Calculated properties

- I2NiTe [P21/m, no. 11]: r2SCAN+U+rVV10 ρ_calc 5.55 g cm⁻³, formation energy with SOC -0.065 eV atom⁻¹
- Cs3Te22 [I4/m, no. 87]: r2SCAN+rVV10 Te 5s contribution to N(E_F) in states per eV per Te atom 0.013, Te 5p contribution to N(E_F) in states per eV per Te atom 0.26